r²SCAN on r²SCAN+rVV10 geometries run on (110) surface of molybdenum with a 2×1 superstructure of oxygen in threefold hollows at half-monolayer coverage, surface Mo atom (bonded to 2 O and 10 Mo, and to S of the adsorbate; 1.1 Å below the adsorbate-free surface's top heavy atom) beside reacted EtSH (split into C2H5S (on Mo) and H (on Mo)), at a coverage of 0.89/nm² (remark: other products may be lower) finished: Bader charge of Mo (ground state) = 0.74 e, Bader charge of Mo (with the core hole, counting its charge) = 0.27 e